DFT results

When TiMo2Ge6 (space group C222) is calculated with DFT (r2SCAN), the modulus of elasticity in shear is 115 GPa, the Young's modulus E is 277 GPa, the lateral contraction ratio ν is 0.21, the mass density is 8.17 g cm⁻³, the K is 156 GPa and the universal anisotropy is 0.07.
When lithium nickel indium fluoride (LiNiInF6) (space group P4_2nm) is calculated with r2SCAN+U, the electron effective mass in the ab plane is 0.61 mₑ and the electron mass parallel to the c-axis is 0.58 mₑ.
We ran r2SCAN+rVV10 on antimony-121 Mössbauer spectra of calcium antimonide (Ca3Sb4) (space group Fdd2) and found that its site-averaged isomer shift δ_IS (rel. to InSb) is -0.48 mm/s.
We ran r2SCAN+rVV10 on barium chromium selenide (BaCr2Se4) (space group Pmmn) and found that its bandgap pressure coefficient α_P is 8.1 meV/GPa, its calculated band gap volume deformation potential is -0.43 eV, its calculated derivative of the smallest direct gap with respect to ln V is 0.17 eV, its volume dependence of the magnetic moment, ∂ln m/∂ln V is 0.40 and its K is 52.8 GPa.
We ran DFT (r2SCAN) on intermetallic SrGa2Sn4 (space group Cmmm) and found that its tin 5p occupation number per atom is 2.4 and its centre of gravity of the occupied Sn 5p states with respect to the Fermi energy is -2.84 eV.
We ran r2SCAN+rVV10 on thallium thulium neptunium selenide (Tl2TmNpSe4) (space group P2/m) and found that its E_form is -1.5 eV/atom.
When magnesium nickel palladium oxide (MgNiPdO4) (space group Imma) is calculated with r2SCAN+U, the atomic volume is 11 Å3/atom.
We ran DFT (r2SCAN) on actinium silver sulfide (AcAg5S4) (space group P-1) and found that its energy above the convex hull is 66 meV atom⁻¹, its atomisation energy per atom is 3.65 eV/atom, its mass density is 6.15 g cm⁻³ and its spin-orbit-corrected formation energy per atom is -0.676 eV/atom.
We ran DFT (r2SCAN) on Ba2CoAuN (space group P4/mmm) and found that its atomic volume is 24 Å3/atom.
We ran DFT (r2SCAN) on Sc5Ni3 (space group P63/mcm) and found that its average partial charge on scandium by Bader partitioning is 1.28 e and its average partial charge on nickel by Bader partitioning is -2.05 e.
We ran r2SCAN+U on Na3CrBO7P (space group P2_1/m) and found that its E_form is -2.5 eV/atom.
When Ca2As (space group Fm-3m) is calculated with r2SCAN+rVV10, the volume-normalised absorption cross-section of a small spherical particle in water over 400–700 nm is 9.7 μm²/μm³ and the volume-normalised absorption cross-section of a small spherical particle in water over 700–1350 nm is 16 μm²/μm³.
We ran DFT (r2SCAN) on beta-LiAl (space group Fd-3m) and found that its reflectivity (450 nm) is 69 %, its reflectivity (550 nm) is 63 %, its reflectivity (633 nm) is 64 % and its reflectivity (650 nm) is 64 %.
We ran DFT (r2SCAN) on intermetallic Zr2In9 (space group P-3m1) and found that its zz component of the Zr electric-field-gradient tensor in its principal axis system is 0.31 ×10²¹ V/m², its quadrupole asymmetry parameter for zirconium is 0.00, its abs(C_Q) for Zr is 1.33 MHz and its Zr NQR frequency ν_NQR (highest line) is 0.400 MHz.
When Rb2TcF7 (space group Pmmn) is calculated with r2SCAN shifted to the HSE06 gap, the refractive index at 589 nm for light polarized along a is 1.52, the b-axis refractive index at 589 nm is 1.55 and the refractive index along the c axis at 589 nm is 1.55.
When AgBSe2 (space group C2/c) is calculated with r2SCAN+rVV10 shifted to the HSE06 gap, the b-axis refractive index at 589 nm is 2.81, the refractive index along the c axis at 589 nm is 3.02 and the refractive index at 589 nm normal to the bc plane is 3.20.
When CuZnPtO4 (space group Imma) is calculated with DFT (r2SCAN), the atomisation energy per atom including spin-orbit effects is 4.11 eV/atom.
When YZrRuIr (space group F-43m) is calculated with DFT (r2SCAN), the atomic volume is 19 Å3/atom.
We ran DFT (r2SCAN) on intermetallic ZrPtAuZn (space group F-43m) and found that its mass density is 13.3 g cm⁻³.
We ran DFT (r2SCAN) on intermetallic SrAu2Al3 (space group C2/m) and found that its modulus of elasticity in shear is 41.3 GPa, its Young's modulus E is 107 GPa, its lateral contraction ratio ν is 0.29, its mass density is 7.65 g cm⁻³, its K is 85.2 GPa and its universal anisotropy is 0.15.
We ran DFT (r2SCAN) on molybdenum manganese phosphide (Mo6Mn6P7) (space group P-6) and found that its molybdenum 4d occupation number per atom is 5.5, its centre of gravity of the occupied Mo 4d states with respect to the Fermi energy is -3.03 eV, its manganese 3d occupation number per atom is 5.7, its centre of gravity of the occupied Mn 3d states with respect to the Fermi energy is -3.04 eV, its phosphorus 3p occupation number per atom is 3.7 and its centre of gravity of the occupied P 3p states with respect to the Fermi energy is -5.07 eV.
We ran DFT (r2SCAN) on Gd2O5C (space group Ama2) and found that its average partial charge on gadolinium by Bader partitioning is 2.19 e, its average partial charge on carbon by Bader partitioning is 2.37 e and its average partial charge on oxygen by Bader partitioning is -1.35 e.
When titanium ruthenium oxide (TiRu7O16) (space group Immm) is calculated with DFT (r2SCAN), the stiffness matrix element C44 is 120 GPa, the stiffness matrix element C55 is 123 GPa and the stiffness matrix element C66 is 36.2 GPa.
We ran r2SCAN+rVV10 on NaPmSe2 (space group R-3m) and found that its E_form is -2.0 eV/atom.
We ran r2SCAN+rVV10 on rubidium potassium indium iodide (Rb3KIn2I6) (space group C2/m) and found that its energy above the convex hull is 31 meV atom⁻¹, its atomisation energy per atom is 2.73 eV/atom, its mass density is 3.93 g cm⁻³ and its spin-orbit-corrected formation energy per atom is -1.265 eV/atom.
We ran DFT (r2SCAN) on hafnium zirconium nickel silicide (HfZrNiSi2) (space group C2/m) and found that its stiffness matrix element C44 is 110 GPa, its stiffness matrix element C55 is 103 GPa, its stiffness matrix element C66 is 107 GPa, its stiffness matrix element C15 is -11.0 GPa, its stiffness matrix element C25 is 11.6 GPa and its stiffness matrix element C35 is 9.5 GPa.
When calcium rhodium boride (Ca3Rh7B2) (space group R-3m) is calculated with DFT (r2SCAN), the average partial charge on calcium by Bader partitioning is 1.36 e, the average partial charge on rhodium by Bader partitioning is -0.60 e and the average partial charge on boron by Bader partitioning is 0.07 e.
When ScIr4B (space group P6/mmm) is calculated with DFT (r2SCAN), the scandium 3d occupation number per atom is 1.7, the centre of gravity of the occupied Sc 3d states with respect to the Fermi energy is -2.46 eV, the iridium 5d occupation number per atom is 7.9, the centre of gravity of the occupied Ir 5d states with respect to the Fermi energy is -3.40 eV, the boron 2p occupation number per atom is 2.6 and the centre of gravity of the occupied B 2p states with respect to the Fermi energy is -5.43 eV.
We ran DFT (r2SCAN) on AlPbAtO6 (space group P312) and found that its electron effective mass in the ab plane is 0.57 mₑ and its electron mass parallel to the c-axis is 0.34 mₑ.
When barium copper oxide (Ba2Cu2O3) (space group C2/m) is calculated with r2SCAN with spin–orbit coupling, the E_g (r2SCAN+SOC) is 2.13 eV.
When GaSiF5 (space group Immm) is calculated with DFT (r2SCAN), the average atomic basin volume of gallium from Bader analysis is 23.3 Å3, the average atomic basin volume of silicon from Bader analysis is 2.4 Å3 and the average atomic basin volume of fluorine from Bader analysis is 15.3 Å3.
When MoCo2Ru (space group P4/mmm) is calculated with r2SCAN with spin–orbit coupling, the μ_orb of Co (spins ∥ c) is 0.065 μ_B and the Co orbital moment for magnetization along the a axis is 0.059 μ_B.